First-principles data

| crystal | space group | case | method | result |
|---|---|---|---|---|
| CdSiAsP | I212121 | wavelength: 1550 | HSE06 with independent particles, at 1550 nm | HSE06 refractive index at 1550 nm (for photon energies below the direct gap) 3.06; optical birefringence at λ = 1550 nm calculated from HSE06 bands (provided ħω is below the direct bandgap) 0.032 |
| trigonal zinc hafnium nitride (ZnHfN2) | P3m1 | - | DFT (r2SCAN) | κ_L along the highest-κ direction at 300 K (r2SCAN, BTE) 9.46 W/(m·K); lattice thermal conductivity enhancement on isotopic purification at 300 K (r2SCAN) 1.3 % |
| orthorhombic calcium yttrium selenide (CaY3Se4) | Cmmm | - | r2SCAN+rVV10 | lowest plasma energy ħω_p over all polarisations 4.66 eV; median-to-maximum ratio of the plasma frequencies along the three principal axes 0.88; solar absorption efficiency of a flat surface 38 %; T_vis (daylight, 10 nm thick film) 84 %; −Re(ε)/Im(ε) at a wavelength of 633 nm 1.69; reflectance R at λ = 633 nm 64 % |
| orthorhombic ordered Sn0.5Si0.5C | Pna2_1 | - | r2SCAN+rVV10 | formation energy per atom 0.22 eV per atom |